DFT results

[r²SCAN ΔSCF on r²SCAN+rVV10 geometries] β-Si3N4 (0001) facet functionalized with NH2 at 6.0/nm² and NH at 6.0/nm², O atom (bonded to C and Ti; accepting an H bond from N; one of 4 alike) of intact adsorbed Ti(OiPr)4, coverage 0.67 per nm² (remark: its lab check passed, but had no case like this): O 1s XPS binding energy referred to the vacuum level of the surface before adsorption and calibrated to a single measured peak = 534.85 eV
[HSE06-D3(BJ)//r²SCAN+rVV10] amorphous SiO2 with a methylated surface, used as a model of SiOCH, having 2.8 Si-CH3 and 1.4 OH per square nanometer, reaction O-H* + Ru(EtCp)(dmpd) → O-Ru(EtCp)* + Hdmpd (Ru(EtCp)(dmpd) = (2,4-dimethylpentadienyl)(ethylcyclopentadienyl)ruthenium) at a full inhibitor layer of acetic acid (bound by AcOH + OH* → C2H3O2* + H2O; 0.7 per nm²), 1.45 nm² cell (remark: not checked against measurements; one patch of a glass that a learned potential made; the slab may have a lower form; the top may be a constrained point on the way into the layer): apparent barrier (transition state vs. separated reactants) = 0.95 eV, surface reaction barrier starting from the adsorbed state = 1.73 eV, ΔE‡ shift of the TS level by the inhibitor (inhibited − uninhibited, best site on each) = 0.62 eV
[ωB97X-D3(BJ)] reaction of MoO2Cl2 with SiH2Cl2 to form MoO2(SiHCl2)Cl and HCl in the gas phase: d(H–Cl) of the new bond in the second product = 1.28 Å, MBO of the newly formed H–Cl bond in product 2 = 0.99
[r²SCAN on HSE06 geometries] m-hafnium dioxide, Ru in an interstitial position, charge -1, spin 1/2, about C1 symmetry, nucleus: Ru with 4 O at 2.04 to 2.28 Å and 5 Hf at 2.59 to 2.76 Å, part of the defect and with the most spin (remark: this charge is never the stable one): N↑ − N↓ in the atom's Voronoi cell = 0.832 electrons
[HSE06 hybrid DFT] bixbyite In2O3 (Ia-3), vacancy of O next to interstitial H, net spin 1 μB at charge +2 and 0 μB at charge +1, in a metastable form at charge +1 (remark: one charge is never the lowest (negative U); the pair isn't bound at some charges): configuration-coordinate difference ΔQ between the q = +2 and q = +1 equilibrium geometries = 3.06 amu^½ Å, maximum atomic displacement between charge states +2 and +1 = 0.16 Å
[CCSD(T)//ωB97X-D3(BJ)] gas-phase dissociative electron attachment e⁻ + ZrCl3(NHMe) → ZrCl3 + NHMe⁻ (remark: not checked against measurements): minimum energy thermochemically required for the reaction at 0 K = 3.67 eV
[RPBE ΔSCF on r²SCAN+rVV10 geometries] clean C54-TiSi2(001), surface Ti atom (bonded to 8 Si, and to C of the adsorbate; level with the adsorbate-free surface's top heavy atom) beside intact adsorbed W(CO)6, coverage 0.64 per nm² (remark: its lab check passed, but had no case like this; the thin slab distorts; the surface is metastable, as it has a lower form; its calibration, in a metal, may not carry over; at best metastable, as a reacted form is lower): Ti 2p3/2 XPS peak position on a Fermi-referenced binding-energy scale calibrated with one measured line = 453.87 eV
[r²SCAN-D4//ωB97X-D3(BJ)] gas-phase dissociative electron attachment e⁻ + HfCp(NMe2) → HfCp⁻ + NMe2 (remark: not checked against measurements): minimum energy thermochemically required for the reaction at 0 K = 3.22 eV
[PBEsol (partly with r²SCAN force constants) + T-matrix and Boltzmann transport] BN (boron nitride) (F-43m, #216), Cu dopant on a B site, charge -2, no free-carrier scattering, 1e20 defects/cm³ (remark: the same calculation in r2SCAN missed its lab check on dopants that give free carriers; from a small supercell, whose images affect the defect strongly): average phonon-defect scattering rate at 3 THz due to the mass difference only = 0.51 ns⁻¹, average phonon-defect scattering rate at 4 THz due to the mass difference only = 2.0 ns⁻¹, average phonon-defect scattering rate at 6 THz due to the mass difference only = 22 ns⁻¹, average phonon-defect scattering rate at 8 THz due to the mass difference only = 260 ns⁻¹, average phonon-defect scattering rate at 12 THz due to the mass difference only = 120 ns⁻¹, average phonon-defect scattering rate at 16 THz due to the mass difference only = 68 ns⁻¹
[a collision-limit estimate on ωB97M-V//PBE0-D3(BJ)] gas-phase reaction SnMe3(SiH3) → SnMe2(SiH3) + Me (remark: not checked against measurements): log10 of the upper limit to the high-pressure-limit rate constant (s⁻¹) at 200 °C = -12.8, log10 of the upper limit to the high-pressure-limit rate constant (s⁻¹) at 300 °C = -7.3, log10 of the upper limit to the high-pressure-limit rate constant (s⁻¹) at 400 °C = -3.5
[r²SCAN on r²SCAN+rVV10 geometries] Ru(0001) with 1 ML of H in fcc sites, surface Ru atom (bonded to 3 H and 9 Ru, and to N of the adsorbate; 0.1 Å above the adsorbate-free surface's top heavy atom) beside intact adsorbed BuNH2, coverage 0.99 per nm²: ground-state Bader charge of Ru = 0.29 e, q_Bader(Ru) with the core hole (hole charge included) = -0.02 e
[HSE06 on r²SCAN geometries] a-In–Ga–Zn–O with cation ratio In:Ga:Zn = 1:1:4, Zn atom (bonded to 4 O; 3.64 Å from the defect) at interstitial H (charge +1; as a hydroxyl; nearest metals Ga at 2.5 Å, Zn at 2.5 Å, Zn at 2.5 Å, Zn at 2.6 Å and Zn at 2.9 Å) (remark: such values missed their lab check; a learned potential made the glass): QCC C_Q for Zn-67 = 12.7 MHz
[B2GP-PLYP-D3(BJ)//ωB97X-D3(BJ)] gas-phase ion-pair formation e⁻ + iPr-fmd → (CH3)2CHNCHN⁻ + iPr⁺ + e⁻, parent molecule: the neutral radical of the N,N'-diisopropylformamidinato ligand (remark: not checked against measurements): minimum energy thermochemically required for the reaction at 0 K = 8.54 eV
[ωB97X-D3(BJ)] gaseous Cr(PF3)2⁺, sextet, cation of: bis(trifluorophosphine)chromium: r(Cr-P) (center to ligand) = 2.520 Å, ∠P–Cr–P = 178 degrees
[rev-vdW-DF2] CH3 adsorbed on Rh(111) already carrying 9.9 CO adsorbates per square nanometre, 1.01 nm² cell (remark: this method missed its lab check on clean surfaces): binding energy to the surface (negative if bound) = -1.66 eV, ΔE_ads relative to the clean surface (positive = weaker adsorption) = 0.47 eV
[LAK on r²SCAN geometries] a-In–Ga–Zn–O with cation ratio In:Ga:Zn = 1:2:1, Ga atom (neighbours O at 1.85, 1.86 and 1.93 Å; H at 1.54 Å; nearest metal Ga at 2.86 Å; 1.54 Å from the defect) at interstitial H (charge -1; as H on metal; nearest metals Ga at 1.5 Å, Ga at 2.7 Å, In at 2.8 Å, Ga at 3.0 Å and Ga at 3.0 Å) (remark: such values missed their lab check; a learned potential made the glass; usually not the lowest form at this charge; includes a lasting rearrangement of the glass): ⁷¹Ga quadrupolar coupling constant C_Q = 24.1 MHz, η_Q = 0.73
[ωB97M-V//ωB97X-D3(BJ)] reaction OsI(g) → Os(g) + I(g) (remark: not checked against measurements): bond dissociation energy (BDE) at 0 K = 2.32 eV
[LAK + Boltzmann transport with a constant relaxation time] NaPd3Si2 (sodium palladium silicide) (Imm2, #44), r2SCAN structure, axes c < a < b (remark: the same calculation in r2SCAN missed its lab check on Hall coefficients for a constant mean free path): ordinary low-field Hall coefficient R_H for B ∥ a at 295 K (negative for electrons) = 2.56 ×10⁻¹⁰ m³/C, ordinary R_H (B ∥ b, B → 0, 295 K) = -12.2 ×10⁻¹⁰ m³/C, R_H (ordinary, B → 0, B ∥ c, T = 295 K, negative if electron-like) = -7.30 ×10⁻¹⁰ m³/C, low-field ordinary Hall constant at 295 K, averaged over field directions (positive if hole-like) = -5.66 ×10⁻¹⁰ m³/C
[r²SCAN-D4//ωB97X-D3(BJ)] gaseous tBuI, name: tert-butyl iodide (remark: not checked against measurements): adiabatic electron affinity (anion is a weakly bound complex of fragments) = 1.13 eV, anion VDE (anion is a weakly bound complex of fragments) = 2.74 eV
[LAK + Boltzmann transport with a constant mean free path] Y4C5 (yttrium carbide) (Pbam, #55), r2SCAN structure, axes c < a < b (remark: the same calculation in r2SCAN missed its lab check): ordinary low-field Hall coefficient R_H for B ∥ a at 295 K (negative for electrons) = -2.12 ×10⁻¹⁰ m³/C, ordinary R_H (B ∥ b, B → 0, 295 K) = -4.08 ×10⁻¹⁰ m³/C, R_H (ordinary, B → 0, B ∥ c, T = 295 K, negative if electron-like) = 10.3 ×10⁻¹⁰ m³/C, low-field ordinary Hall constant at 295 K, averaged over field directions (positive if hole-like) = 1.36 ×10⁻¹⁰ m³/C
[LAK on r²SCAN geometries] amorphous In-Ga-Zn oxide (In:Ga:Zn = 1:1:2), Zn atom (neighbours O at 1.90, 1.99, 2.02 and 2.31 Å; nearest metal Zn at 2.87 Å; 2.35 Å from the defect) at interstitial H (charge 0; as H on metal; nearest metals Zn at 1.7 Å, In at 2.2 Å, Zn at 2.4 Å, Zn at 2.6 Å and Zn at 3.2 Å) (remark: a learned potential made the glass; the structure isn't a minimum in HSE06; the isotropic part lacks core polarization; this form is never the stable one in HSE06): ⁶⁷Zn isotropic hyperfine parameter A_iso = -7.4 MHz, smallest-magnitude principal value of the ⁶⁷Zn hyperfine tensor = -6.2 MHz, zinc-67 principal hyperfine parameter A of intermediate magnitude = -7.5 MHz, principal ⁶⁷Zn HFCC (largest in magnitude) = -8.6 MHz
[RPBE] NH3 adsorbed on the clean β-Mo2N(001) surface, coverage 0.69 per nm², intact (remark: the surface is metastable, as it has a lower form): min. d(N–Mo), adsorbate N to surface Mo = 2.33 Å
[LAK on r²SCAN geometries] amorphous In-Ga-Zn oxide (In:Ga:Zn = 5:1:6), O atom (neighbours Ga at 1.82 Å (which has 4 O), Zn at 1.90 Å (4 O), In at 2.16 Å (5 O); 2.71 Å from the defect) at interstitial H (charge -1; as H on metal; nearest metals Zn at 1.7 Å, Zn at 1.7 Å, Ga at 2.8 Å, Zn at 3.0 Å and In at 3.1 Å) (remark: such values missed their lab check; a learned potential made the glass; usually not the lowest form at this charge): ¹⁷O quadrupole coupling C_Q (eQV_zz/h) = -4.54 MHz, η_Q = 0.81
[LC-ωPBE-D3(BJ)/SMD//B3LYP-D4 with no outer waters] aqueous conversion of [Sn(C2H4O7P2)(H2O)2]²⁻ (distorted seesaw, singlet, ligand bound by 2 phosphoryl O, protonated at alcohol O) to [Sn(C2H4O7P2)]²⁻ (trigonal pyramidal, singlet, ligand bound by 1 alcohol O and 2 phosphoryl O, protonated at phosphoryl O), balanced by liquid water; ligand, in any protonation state: 1-hydroxyethane-1,1-diphosphonate (remark: not checked against measurements): ΔG°(25 °C) = -20.3 kJ/mol